{"compound": "non-crystalline HfO₂ with 6.7 surface OH groups per square nanometer", "system": "reaction Hf(NEtMe)4 → HfC12H32N4(H)* (in which the surface's O-H bond parts, with what it took from the surface in brackets; Hf(NEtMe)4 = tetrakis(ethylmethylamido)hafnium) at a full inhibitor layer of acetylacetone (enol) (bound by Hacac + OH* → C5H7O2* + H2O; 3.3 per nm²), 1.19 nm² supercell, gas pressure 10 Pa", "method": "transition-state theory on HSE06-D3(BJ)//r2SCAN+rVV10", "remark": "not checked against measurements; crowded by its periodic images; one patch of a glass that a learned potential made; with estimated vibrations", "log10 of the forward rate constant from the adsorbed state (s⁻¹) at 250 °C": -4.8}